DFT results

According to DFT-r2SCAN, monoclinic Sc$_{3}$IrC$_{4}$ (space group #12) has a volumetric mass density of 6.71 g/cm^3, an E$_{hull}$ (compound itself excluded from the hull) of -23 meV per atom, a cohesive energy E$_{c}$ of 6.83 eV atom⁻¹ and a Fermi-level density of states of 0.17 per eV per atom.

According to DFT-r2SCAN, trigonal Cs$_{2}$PtC$_{2}$ (space group #164) has a volumetric mass density of 5.40 g/cm^3 and an E$_{hull}$ (compound itself excluded from the hull) of -45 meV per atom.

At the DFT-r2SCAN level, NaSrHfSbO6 (space group F-43m) shows a volumetric mass density of 6.48 g/cm^3, an E$_{hull}$ (compound itself excluded from the hull) of 12 meV per atom and a cohesive energy E$_{c}$ of 5.59 eV atom⁻¹.

At the DFT-r2SCAN level, LuMoO4 (space group C2/c) shows a volumetric mass density of 7.87 g/cm^3, an E$_{hull}$ (compound itself excluded from the hull) of 11 meV per atom and a cohesive energy E$_{c}$ of 6.41 eV atom⁻¹.